Simulation summary

gas-phase oxidative addition MoCp2 + SiH2Cl2 → MoH(SiHCl2)Cp2; transition-state theory with Eckart tunneling on PW6B95-D3(BJ)//ωB97X-D3(BJ) (remark: the same calculation in ωB97M-V missed its lab check on rates; needs a change of spin, so may be far slower; may be far slower at low pressure); common logarithm of the limiting high-pressure second-order rate constant in cm³/(molecule·s) at 100 °C via the triplet pathway: -14.9; common logarithm of the limiting high-pressure second-order rate constant in cm³/(molecule·s) at 200 °C via the triplet pathway: -14.9; common logarithm of the limiting high-pressure second-order rate constant in cm³/(molecule·s) at 300 °C via the triplet pathway: -14.9; common logarithm of the limiting high-pressure second-order rate constant in cm³/(molecule·s) at 400 °C via the triplet pathway: -14.9
amorphous oxide with a metal composition of In:Ga:Zn = 3:1:1, O atom (neighbours In at 2.14 Å (which has 6 O), In at 2.18 Å (5 O), In at 2.18 Å (6 O), In at 2.21 Å (5 O)), defect-free, melt-quenched sample 1, broadened by 1 eV, energy scale aligned to the experimental peak of ZnO; r2SCAN with a full core hole (remark: not checked against measurements; a learned potential made the glass); O K-edge XAS peak cross-section (1st of 3 peaks): 1.06 Mb; O K-edge XANES peak height (absolute cross section, 2nd of 3 peaks): 0.75 Mb; peak absorption cross section σ<sub>peak</sub> at the oxygen K edge (3rd peak out of 3): 0.37 Mb
Al substituting for Cu at the coincidence interface of Al-terminated θ-CuAl2(001) with Ti(0001), one antisite atom per 1.08 nm², matched at 3:15 surface cells, rotated by 15°, Ti strained by 0.1% and -3.6%; RPBE (remark: the same calculation in r2SCAN missed its lab check; an idealized interface, with no sites tried inside the Ti; the partner has distorted; the interface was relaxed in a higher electronic state; the conductor would break within itself first); change in work of separation per antisite atom from the Rice–Wang model, antisite on the CuAl<sub>2</sub> fracture surface, negative for embrittlement: 0.46 eV
the reaction IrH(PF3)4* → Ir(PF3)4* + H* on Al/Ir-terminated IrAl(110); harmonic transition-state theory on RPBE//rev-vdW-DF2 (remark: no saddle, as the path falls straight to the products; further bonds break past the saddle); base-10 logarithm of the per-site reverse rate constant in s⁻¹ at 300 °C and unit coverages: 7.8; log10 of the reactive uptake coefficient per gas-surface collision at T = 300 °C: -15.3
clean Ru(0001), reaction [C6H6N]* + Ru(PhEt)(Et-chd) → [C6H6N]Ru(PhEt)* + Et-chd (Ru(PhEt)(Et-chd) = (1-ethyl-1,4-cyclohexadiene)(ethylbenzene)ruthenium) at a full inhibitor layer of aniline (bound by aniline → C6H6N* + ½ H2; 1.9 per nm²), at a gas pressure of 10 Pa, in a 1.57 nm² simulation cell; transition-state theory on optB88-vdW//r2SCAN+rVV10 (remark: not checked against measurements; a spectator ligand has slipped on or left its metal; from a constrained structure, not a true saddle; the true top may be higher; with estimated vibrations); log10 of net reaction events per site per second at 150 °C, disregarding competing reactions: -3.4; log10 of net reaction events per site per second at 250 °C, disregarding competing reactions: -2.8; log10 of net reaction events per site per second at 350 °C, disregarding competing reactions: -2.4
MoCl<sub>5</sub> adsorbed at the bare (110) facet of NiAl, molecularly adsorbed at 1.08 per nm²; r2SCAN+rVV10; surface distortion energy: 0.39 eV; deformation energy of the adsorbate: 2.26 eV; interaction energy of the deformed adsorbate and surface: -6.30 eV; ΔE<sub>c</sub>,nl on adsorption (nonlocal dispersion term): -0.65 eV; zero-point vibrational energy difference upon adsorption: 0.01 eV; highest harmonic wavenumber of the adsorbate: 361 cm-1
amorphous oxide with a metal composition of In:Ga:Zn = 5:1:3, Zn atom (bonded to 4 O at 1.93 to 2.04 Å) (the higher in coupling of 2 such), quenched, defect-free, sample ID 3; LAK on r2SCAN geometries (remark: such values missed their lab check; a learned potential made the glass); C_Q(⁶⁷Zn): 20.7 MHz
transition state for the gas-phase addition reaction MoO<sub>2</sub>I<sub>2</sub> + SiH<sub>4</sub> → Mo(SiH<sub>3</sub>O)(OH)I<sub>2</sub>, along the singlet reaction coordinate; ωB97X-D3(BJ); modulus of the imaginary frequency ω‡: 1445 cm-1; Mo···Si separation in the additional bonding contact between the reactants: 3.33 angstrom; order of the additional molybdenum-silicon bond between the two reacting species from Mayer analysis: 0.27; Mo···H separation in the additional bonding contact between the reactants: 2.37 angstrom; order of the additional molybdenum-hydrogen bond between the two reacting species from Mayer analysis: 0.15; q<sub>Hirshfeld</sub> (first reactant fragment): -0.05 e
the aqueous cleavage of the Ge-H bond of GeH(SiH3)2-H (a cluster model of SiGe) by water, 3 further explicit waters, in pure water, direct path with no adduct; ωB97M-V/SMD//B3LYP-D4 (remark: this method missed its lab check; the change with temperature is unreliable; ωB97M-V's barriers for Ge and SiGe are far above those from measured etch rates); Gibbs free energy barrier at 80 °C (largest rise from the reactants or any preceding minimum): 197.5 kJ mol⁻¹; log10 k (Eyring, per bond, k in s⁻¹, 80 °C, pure water): -16.3; Gibbs free energy barrier at 160 °C (largest rise from the reactants or any preceding minimum): 211.2 kJ mol⁻¹; log10 k (Eyring, per bond, k in s⁻¹, 160 °C, pure water): -12.5
5-cation-layer free-standing R3 HfO<sub>2</sub>(111) slab, indexed to lattice parameters 5.1, 5.1 and 5.1 Å, each 44 Å² cell with 1 additional F⁻ on the positive surface and an equal number of F on O sites of the negative surface; r2SCAN+rVV10 (remark: not checked against measurements); ΔE<sub>bulk</sub> of the parent phase relative to the m-phase (P21/c): 189.1 meV per cation
zircon (ZrSiO<sub>4</sub>), Sc<sub>Zr</sub>; r2SCAN with HSE06 band edges + a polaron self-interaction correction (remark: a charge may not be stable; this method missed its lab check on levels); zero-phonon transition energy for electron capture by the q = 0 defect: 5.56 eV; reorganisation energy λ for electron capture by a centre of charge 0: 1.06 eV; average vibrational quantum for electron capture by a centre of charge 0: 76 meV; lower bound on the Huang–Rhys factor S for electron capture in charge state 0: 14.0; configuration-coordinate crossing-point barrier for electron capture by the 0 charge state: 4.76 eV; emission FWHM at 300 K for electron capture in charge state 0: 0.71 eV
amorphous SiO<sub>2</sub> surface with an OH density of 4.1 nm⁻², (cyclopentadienyl)tris(dimethylamido)hafnium adsorbed on a full inhibitor layer of acetic acid (bound by AcOH + OH* → C2H3O2* + H2O; 3.4 per nm²), less one molecule per cell,, simulation cell cross-section 1.45 nm²; transition-state theory on rev-vdW-DF2//r2SCAN+rVV10 (remark: not checked against measurements; one patch of a glass that a learned potential made; the slab has a lower form; with estimated vibrations); Arrhenius E<sub>des</sub> for intact molecular desorption at 250 °C: 0.68 eV; 150 °C rate constant for desorption as the intact molecule, as log10(k/s⁻¹): 11.0; 250 °C rate constant for desorption as the intact molecule, as log10(k/s⁻¹): 12.5